DFT results

We ran PBEsol on randomly placed S atoms on Si sites in CoSi2 [Fm-3m] (2.9 per 100 lattice sites, or 4% of the Si sites) and found that its smallest nearest-neighbour separation between sulfur atoms is 2.84 Å, its d<sub>min</sub>(S–Co) is 2.18 Å, its d<sub>min</sub>(S–Si) is 2.64 Å, its smallest nearest-neighbour separation between cobalt atoms is 3.44 Å, its d<sub>min</sub>(Co–Si) is 2.24 Å and its smallest nearest-neighbour separation between silicon atoms is 2.53 Å.